SiO₂(101) (α-cristobalite, 4.9 single silanols/nm²), band of the rock of CH2 bonded to C and N (mixed with the torsion of OH bonded to Si; C-C stretch of CH2 bonded to two C; the 2nd highest in wavenumber of 4 such; one mode per cell) at the reacting site after the step O-H* + SiMe3(NC4H8) → O-SiMe2(NC4H8)* + CH4, simulation cell of 1.6 nm² | r²SCAN+rVV10 (remark: the product may have lower forms) | share of the assigned vibration in the band: 29 %